Computed values

[MACE-MPA-0 (machine-learned potential)] Hf1 O8 Zr3 [#89]: V/N = 11.5 Å³/atom
[LDA] Au1 In1 S2 [#84] (remark: doubtful: it relaxed to a cell whose proportions differ from the given one's by over 8%): single-crystal elastic constant C13 = 7.80 GPa, single-crystal elastic constant C33 = 66.18 GPa, single-crystal elastic constant C44 = 1.68 GPa, ν_VRH = 0.362, aggregate compressional wave velocity VP = 2.123 km s⁻¹, transverse acoustic velocity vT in polycrystalline form = 0.987 km s⁻¹
[r2SCAN0] CSe2 [R-3c]: computed minimum direct band gap = 3.819 eV
[WC] Ru3 V1 [#221]: V/N = 13.3 Å³/atom
[GGA-PBEsol] BaCaAl2O5 [Cm], on the lattice of SrCaAl2O5 (remark: doubtful): directionally averaged hole effective mass (harmonic mean) = 1.569 m_e
[GGA-PBEsol] In2 La4 O1 [#139]: V/N = 28.7 Å³/atom
[r²SCAN] Ge1 Ir2 Mn1 [#225], using the ZnIr2Ge cell parameters: density of states within about 0.2 eV of the Fermi energy = 0.297 states/eV per atom, mean Fermi speed = 5.222 10⁵ m/s, spin polarization ratio near the Fermi energy = 96.46 %, maximum local spin moment = 3.726 μ_B
[r²SCAN] Al1 Au2 Ga1 Y1 [#129], biaxially strained by -0.8% in the (001) plane: V/N = 19.4 Å³/atom
[r²SCAN] Cd1 Cu3 Mg1 Sn1 [#186]: formation energy = -0.05 eV atom⁻¹
[r²SCAN] Ag2 O4 Pb1 Sn1 [#187], using the Na2PbSnO4 cell parameters (remark: doubtful: the gap is so narrow that the bands may be crossed or inverted): computed band gap Eg = 0.14 eV
[HSE06] O6 Sr1 Ta2 [#12], biaxially strained by +0.5% in the (100) plane: unit-cell parameter a = 9.989 Å, cell parameter along the b axis = 3.885 Å, lattice parameter c = 7.623 Å, mass density = 6.768 g/cc, mean distance to the closest neighbouring atom = 1.948 Å, shortest Ta–neighbor distance in the first coordination shell = 1.816 Å
[HSE06] In1 Ni4 Sb1 Sn2 [#25]: computed band gap Eg = 0.00 eV
[r²SCAN] CaSnCd2O4 [P1] (remark: doubtful: it includes the strain energy of another functional's geometry): configurational energy (Pmm2 ordering taken as zero) = -20.74 meV atom⁻¹
[HSE06+D3(BJ)] C6H5N3OS [#4], external pressure of 6 GPa: computed minimum direct band gap = 3.256 eV, directionally averaged hole effective mass (harmonic mean) = 2.652 m_e
[MACE-MPA-0 (machine-learned potential)] Nb2 Ru3 Y1 [#123]: bulk modulus B = 156 GPa
[GGA-PBEsol] BeZn4Se2Te3 [R3m]: V/N = 24.5 Å³/atom
[EAM (force field)] Co1 Pd3 [#65]: V/N = 14.0 Å³/atom
[GGA-PBEsol] Rb2SbSeCl5 [I4mm]: V/N = 29.4 Å³/atom
[r²SCAN] Li2 S2 Si1 Te2 Zn1 [#5]: V/N = 23.4 Å³/atom
[r2SCAN+D3(BJ)] CF5NS2 [P-1]: effective mass of electrons = 3.38 m_e
[GGA-PBEsol] Au5 Zn3 [#123], external pressure of 10 GPa: density of states within about 0.2 eV of the Fermi energy = 0.231 states/eV per atom
[vdW-DF-C09] Mo1 Pt4 W1 [#12], biaxially strained by +0.8% in the (100) plane: density of states within about 0.2 eV of the Fermi energy = 0.588 states/eV per atom
[OFR2] OsCl2F6 [R-3]: net magnetic moment μ = 0.22 Bohr magnetons per atom
[r2SCAN+rVV10] Ge1 I4 Li2 [#139]: mass density = 3.990 g/cc, mean distance to the closest neighbouring atom = 2.742 Å, unit-cell parameter a = 5.815 Å, lattice parameter c = 14.63 Å, ⟨dNN⟩ (I site, 2-fold coordination) = 2.835 Å